Calculated properties

Within HISS, interstitial N2 in a-InGaZnO with In:Ga:Zn = 1:1:4 (relative to N2 gas with E_F at the conduction band minimum, for a void-adjacent site whose q = 0 configuration is molecular N2 with neither N metal-bound) (remark: a learned potential made the glass; not checked against measurements; without dispersion; one site in one model) is found to have a formation energy (charge 0) of 0.58 eV.

An ordered monolayer of the phosphonic acid C12H27O3P (R-PO(OH)2 → RPO3* + H2, R = dodecyl) on pristine W(110) (grafting density 4.72 molecules/nm², 1 per simulation cell) was studied in optB88-vdW on rev-vdW-DF2 geometries (remark: this kind of calculation missed its lab check; such changes were mostly too negative; noisy by about 0.05 eV), where its change in work function on coating equals -1.67 eV.

B on Si's site next to Ti on Si's site in beta-Si3N4 in P63/m (charge -1, Cs symmetry, local vibrational mode: the highest of 3, mostly of atoms other than the defect's B, in a phonon gap) was studied in r²SCAN (remark: its lab check passed, but had no case like this), where its harmonic wavenumber equals 794 cm-1, its harmonic wavenumber (¹⁰B in place of ¹¹B at the defect's B) equals 795 cm-1 and its harmonic wavenumber (¹⁵N in place of ¹⁴N at an N 1.67 Å from the defect's B) equals 785 cm-1.

A Cl atom (in Cl2HMoOS; bonded to Mo; one of 2 alike) of the adsorbed product of the step O-MoOCl3* + H2S → O-MoOCl2(SH)* + HCl (earlier: MoOCl4 binds at O-H and loses Cl as HCl) on SiO2(101) (α-cristobalite, single SiOH: 4.9 nm⁻²) (θ = 0.61 nm⁻²) was studied in r2SCAN on r2SCAN+rVV10 geometries (remark: the product may have lower forms), where its Bader charge of Cl (ground state) equals -0.47 e, its Bader charge of Cl (with the core hole, counting its charge) equals 0.11 e, its adsorbate's gain of Bader electrons with the core hole (which overstates the charge transfer) equals 0.21 and its range of the initial-state Cl 2p3/2 shifts over the like atoms (highest less lowest) equals 0.06 eV.

Within PBE0-D3(BJ)//ωB97X-D3(BJ), the gas-phase conversion of CuCl to Cu(SiH3) via silylation by SiH4 with release of HCl (remark: not checked against measurements) is found to have an activation enthalpy at 298 K (from separated reactants, singlet path) of 64.3 kJ/mol.

Within r2SCAN with spin–orbit coupling + Boltzmann transport with a constant mean free path, Li2In in Cmcm (r2SCAN-optimized geometry with lattice parameters c < a < b) (remark: the same calculation in r2SCAN missed its lab check) is found to have an ordinary weak-field Hall coefficient at 295 K (negative if electron-like) (field along a) of 3.01 ×10⁻¹⁰ m³/C, an ordinary weak-field Hall coefficient at 295 K (negative if electron-like) (field along b) of 1.88 ×10⁻¹⁰ m³/C, an ordinary weak-field Hall coefficient at 295 K (negative if electron-like) (field along c) of 2.41 ×10⁻¹⁰ m³/C and an ordinary weak-field Hall coefficient at 295 K (negative if electron-like) (averaged over directions) of 2.43 ×10⁻¹⁰ m³/C.

A free-standing (111) nanofilm (thickness 4.07 nm) of platinum in Fm-3m (18 monolayers, 300 K, transport along [10-1]) was studied in GGA-PBEsol (remark: not checked against measurements), where its ballistic conductance per width (Fermi level shifted by -0.2 eV) equals 99.3 G₀/nm, its ballistic conductance per width (Fermi level shifted by -0.1 eV) equals 102 G₀/nm, its ballistic conductance per width (Fermi level shifted by +0.1 eV) equals 82.8 G₀/nm and its ballistic conductance per width (Fermi level shifted by +0.2 eV) equals 70.4 G₀/nm.

Within HSE, (Gd, Ta)-codoped t-ZrO2 (P42/nmc) with dopants on 12.5% and 12.5% of cation sites, respectively (fully relaxed Zr24Gd4Ta4O64 supercell, one special quasi-random structure) (remark: not checked against measurements; 4f levels left out) is found to have a calculated band gap (counting any defect levels) of 5.42 eV.